Calculated properties

| crystal | system | method | remark | initial-state Be 1s binding-energy shift with respect to the Be_Al defect with charge -1 [eV] |
|---|---|---|---|---|
| AlAs | Be-H pair (Be_Al–Hᵢ), charge 0, atom: Be with 3 As at 2.23 Å, part of the defect | r2SCAN ΔSCF | such values missed their lab check, which had only other elements; one k-point can split like atoms by about 0.3 eV; functionals differ on Be's initial-state shifts | 0.58 |